formula	symmetry	case	functional	result
IrRh2	I41/amd	(001) surface, 22.8 Å film	optB88-vdW	D(E) averaged from about 0.2 eV below to about 0.2 eV above EF 1.335 states/eV per atom
Zn4Ni5Ir	P4/mmm	-	DFT-r2SCAN	D(E) averaged from about 0.2 eV below to about 0.2 eV above EF 0.594 states/eV per atom
AgRhTe4 (100) surface	P2/m	film 10.2 angstroms in thickness	DFT-HSE06	D(E) averaged from about 0.2 eV below to about 0.2 eV above EF 0.403 states/eV per atom
MnRuCoSn	F-43m	-	DFT (LDA)	D(E) averaged from about 0.2 eV below to about 0.2 eV above EF 0.773 states/eV per atom; average vF 1.667 10⁵ m/s; spin polarization around the Fermi energy 87.01 %; highest spin moment of any atom 2.983 μ_B